antiparallel bilayer of WSi2N4 in AbBcBbA CbBaBbC stacking, bottom-up stacking notation, uppercase anions | rev-vdW-DF2 (remark: not checked against measurements) | computed band gap: 2.05 eV
PF3(ads) on β-Mo2N(001) (Mo/N-term.) | rev-vdW-DF2 (remark: this method missed its lab check; some starts fell apart, so it may be short-lived) | adsorption energy (negative values indicate binding): -1.49 eV | formation energy E_f with respect to gaseous HF, PH3 and H2: -2.89 eV
adsorbate-free GaAs(001)-β2(2×4), reaction HCl(g) → Cl* + H* (dissociative adsorption) at the two atoms of one dimer (bare As and bare As), upper dimer, 2.55 nm² supercell | transition-state theory on RPBE//r2SCAN+rVV10 (remark: r2SCAN+rVV10 missed its lab check on barriers; the saddle may be that of another motion) | log10 r (r in s⁻¹ per free site), from the gas phase at 1 Torr and 400 °C: -4.7 | log10 r (r in s⁻¹ per free site), from the gas phase at 1 Torr and 550 °C: -3.3 | log10 r (r in s⁻¹ per free site), from the gas phase at 1 Torr and 700 °C: -2.3 | log10 of the rate coefficient in s⁻¹ for the barrier crossing out of an intermediate at 400 °C: -0.4 | log10 of the rate coefficient in s⁻¹ for the barrier crossing out of an intermediate at 550 °C: 2.0 | log10 of the rate coefficient in s⁻¹ for the barrier crossing out of an intermediate at 700 °C: 3.7
Au on Ir(100) in pseudomorphic registry | DFT (PBEsol) (remark: the same calculation in r2SCAN+rVV10 missed its lab check on wetting) | wetting energy per atom for monolayer 1 (relative to unstrained bulk metal, negative if wetting is favorable): -0.54 eV | film growth energy per atom for monolayer 2, referenced to the relaxed bulk metal: 0.01 eV | film growth energy per atom for monolayer 3, referenced to the relaxed bulk metal: 0.04 eV | difference in surface energy between the 1 ML-covered and clean substrate, film atoms referenced to the bulk metal: -1.19 J m⁻² | mean adatom binding energy in the first ML, gas-phase atom reference (positive = bound): 4.28 eV | first-monolayer subsurface energy relative to the surface overlayer, per atom (negative if burial is favoured): 1.64 eV